Compound  Space group  Theory  Result
As3CuZr2  P-4m2, #115  PET-OMat-S (machine-learned potential)  arithmetic mean of the Voigt and Reuss shear moduli 30.95 GPa; Young's modulus (Voigt–Reuss–Hill average) 84.62 GPa; elastic stiffness c11 152.9 GPa; elastic stiffness c12 80.60 GPa; elastic stiffness c13 90.23 GPa; elastic stiffness c33 128.6 GPa
IrPt10Rh  I4/mmm, #139  PBEsol  electronic DOS in a window of about ±0.4 eV centered on the Fermi energy 1.462 states/eV per atom; arithmetic mean of the Voigt and Reuss shear moduli 88.26 GPa; Young's modulus (Voigt–Reuss–Hill average) 240.8 GPa; maximum zone-centre phonon frequency ω_max of the modelled cell 210.2 cm-1; ΔE_mix vs. P4/mmm RhPt5 and P4/mmm IrPt5 -2.654 meV/atom; Poisson's ratio (Hill) 0.364